HSE06 predicts that the rhodium interstitial (Rh(i)) in Si (charge 0, spin 1/2, about C2v symmetry, nucleus: Si with 4 Si at 2.34 to 2.36 Å, 4.84 Å from the atom with the most spin, mean of 2 alike) (remark: sensitive to the k-mesh; the isotropic part lacks core polarization) has a ²⁹Si isotropic hyperfine coupling constant of 4.46 MHz and an anisotropic ²⁹Si hyperfine constant b (A∥ = a + 2b) of 0.20 MHz. r²SCAN predicts that a rock-salt HfN(001) barrier layer of 4 atomic planes between fcc Rh(111) leads (stacking sequence from the bottom, 5:3:5 surface-cell match, coherency strain at most 1.9%, relative azimuthal rotation of close-packed rows between neighbours 14° then 14°, twin relationship between the leads) (remark: an idealized interface) has an interlayer distance from the underlying Rh to the HfN of 2.59 Å, a smallest rhodium-nitrogen distance between the lower Rh and the HfN of 3.09 Å and a smallest rhodium-hafnium distance between the lower Rh and the HfN of 2.58 Å. HSE06 on r²SCAN+rVV10 geometries predicts that the 180° domain wall on (31-40) in wurtzite MgTe (an IDB* with a kink every 3½ cells, whose step moves those kinks, at +3% biaxial strain across the polar axis) (remark: not checked against measurements) has a DW energy of 52.6 mJ/m² and a Peierls energy barrier for one-step translation of the whole domain wall of 31.0 mJ/m². LAK + Boltzmann transport with a constant relaxation time predicts that Pt5TlSi [P4/mmm, no. 123] (relaxed using the r2SCAN functional) (remark: the same calculation in r2SCAN missed its lab check on Hall coefficients for a constant mean free path) has an ordinary Hall coefficient for B ∥ a and ω_cτ ≪ 1 at 295 K (R_H < 0 for electrons) of 4.81 ×10⁻¹⁰ m³/C, a 295 K low-field ordinary Hall coefficient (B along c, electrons negative, holes positive) of 2.06 ×10⁻¹⁰ m³/C and an orientation-averaged normal Hall coefficient at 295 K (low field, negative for n-type conduction) of 3.89 ×10⁻¹⁰ m³/C. PBEsol predicts that Mn at the symmetric (10-13)[1-210] tilt GB in Ru (hcp) (substitutional solute on the Ru site, 4.5 atoms nm⁻²) has a Mn impurity moment of 2.17 μ_B. HSE06-D3(BJ)//r²SCAN+rVV10 with a ωB97M-V cluster correction gives the etch step (*C)3SiH + HCl(g) → (*C)3SiCl + H2(g) (HCl replacing H) on 4H-SiC(0001), with one H on each top Si atom (0.98 nm² cell) (remark: r2SCAN+rVV10 missed its lab check on barriers; on the hexagonally stacked one of this polytype's two terraces) an E(TS) − E(adsorbed reactants) of 1.86 eV, a transition-state energy relative to the separated reactants of 1.72 eV, a reverse activation barrier with respect to the adsorbed final state of 2.75 eV and a maximum energy increase from any state to any later state along the reaction path, counting desorption of 1.86 eV. transition-state theory on HSE06-D3(BJ)//r²SCAN+rVV10 gives the reaction GeCl4(g) → GeCl3* + Cl* (dissociative adsorption; GeCl3 goes to the Si atom and Cl to the Ge atom) at neighbouring atoms of two dimers in one row (bare Si and bare Ge) on otherwise H-saturated Si(001)(2×1) (2.36 nm² simulation cell) (remark: r2SCAN+rVV10 missed its lab check on barriers; a lower path may exist) a lg(r/s⁻¹) per free surface site, gas → TS, 1 Torr, 400 °C of 3.6, a lg(r/s⁻¹) per free surface site, gas → TS, 1 Torr, 600 °C of 3.3, a lg(r/s⁻¹) per free surface site, gas → TS, 1 Torr, 800 °C of 3.1, a lg(r/s⁻¹) per free surface site, gas → TS, 1 Torr, 1000 °C of 3.0, a log10 of the rate constant in s⁻¹ from the adsorbed state at 400 °C of 10.8 and a log10 of the rate constant in s⁻¹ from the adsorbed state at 600 °C of 11.2. RPBE on rescaled r²SCAN geometries gives Rh [Fm-3m, no. 225] (remark: not checked against measurements) a bulk ballistic conductance per unit area along [110] at 300 K of 2.26 ×10¹⁵ S/m².